DFT results

When R-3c LaAlO3(10-14) on P-4m2 CdZnTe2(100) [zincblende (110)] is calculated with r2SCAN+rVV10, the work of separation is 0.721 J/m², the shortest distance across is 1.95 Å and the interface dipole is -0.926 eV.
When In(101) on LaGaO3(120) (orthorhombic perovskite structure) is calculated with r2SCAN+rVV10 (remark: this method failed a lab check: a work of adhesion's change between two substrates), the work of separation is 0.730 J/m², the work of adhesion (at most twice the metal's surface energy) is 0.732 J/m² and the contact angle is 65.4 degrees.
We ran r2SCAN+rVV10 on AlGaN2(100) [wurtzite (11-20)] on a ZnGa2S4(100) substrate and found that its work of separation is 0.495 J/m², its shortest distance across is 2.40 Å and its interface dipole is 0.529 eV.
When ZnSiAs2(110) on a BaHI(001) substrate is calculated with r2SCAN+rVV10, the work of separation is 0.179 J/m², the shortest distance across is 3.50 Å and the interface dipole is -0.0416 eV.
We ran r2SCAN+rVV10 on Cs2PtCl6(110) on an AgInSe2(110) substrate and found that its work of separation is 0.178 J/m², its shortest distance across is 2.74 Å and its interface dipole is 0.0673 eV.
We ran r2SCAN+rVV10 on Cmc21 Mg2PN3(100) on I-42d CuGaTe2(110) and found that its work of separation is 0.366 J/m², its shortest distance across is 2.89 Å and its interface dipole is -1.14 eV.
When InGaSb2(001) [zincblende (100)] on an YCuS2(100) substrate is calculated with r2SCAN+rVV10, the work of separation is 0.431 J/m², the shortest distance across is 2.34 Å and the interface dipole is 0.0297 eV.
We ran r2SCAN+rVV10 on SrNbO3(100) on a CoAl(110) substrate and found that its work of separation is 2.74 J/m², its shortest distance across is 2.14 Å and its contact potential is -2.73 eV.
When Na(110) on a NdPt2(111) substrate, lattice match 3 is calculated with r2SCAN+rVV10, the work of separation is 1.43 J/m², the shortest distance across is 2.76 Å and the contact potential is -1.14 eV.
We ran r2SCAN+rVV10 on NiAl(110) on a Nb5Te4(110) substrate and found that its work of separation is 1.13 J/m², its shortest distance across is 2.49 Å and its contact potential is 0.886 eV.
We ran r2SCAN+rVV10 on MgTe2(110) on a cubic CdS(110) substrate and found that its work of separation is 0.587 J/m², its shortest distance across is 2.45 Å and its interface dipole is -0.312 eV.
We ran r2SCAN+rVV10 on Fm-3m Ag(111) on Fm-3m YH2(111) and found that its work of separation is 1.60 J/m², its shortest distance across is 2.37 Å and its contact potential is 1.77 eV.
When GdScO3(100) on a LaN(100) substrate is calculated with r2SCAN+rVV10, the work of separation is 1.04 J/m², the shortest distance across is 2.29 Å and the interface dipole is 0.604 eV.
When Sn(100) on CaMoO4(001) (scheelite structure) is calculated with r2SCAN+rVV10 (remark: this method failed a lab check: a work of adhesion's change between two substrates), the work of separation is 0.330 J/m², the work of adhesion (at most twice the metal's surface energy) is 0.331 J/m² and the contact angle is 116 degrees.
We ran r2SCAN+rVV10 on rhombohedral MoS2(0001) on a tetragonal GeO2(110) substrate and found that its work of separation is 0.355 J/m², its shortest distance across is 3.03 Å and its interface dipole is -0.116 eV.
We ran r2SCAN+rVV10 on C2/m As2Te3(201) on F-43m ZnTe(110) and found that its work of separation is 0.220 J/m², its shortest distance across is 2.82 Å and its interface dipole is -0.316 eV.